FeB-type zirconium monogermanide | r²SCAN+rVV10 | equilibrium crystal shape (ECS) elongation 1.12 | degree of flatness of the equilibrium particle shape 1.01 | area fraction of the dominant facet family in the Wulff shape 41 % | weighted surface energy γ̄ (Wulff shape) 1.617 J m⁻² | nanoparticle formation energy (size 5 nm) -0.657 eV/atom | sphericity of the Wulff shape 0.91
1H-AlCaSi, no spin | r²SCAN | crystallographic density D_x 2.36 g/cc | E_coh 3.89 eV/atom | DOS at E_F 0.319 per eV per atom
CuAu-ordered copper indium telluride | r²SCAN+rVV10 | magnetic moment 0.00 μB/atom
PdAu intermetallic (space group No. 141), (213) surface | r²SCAN | work function φ 5.26 eV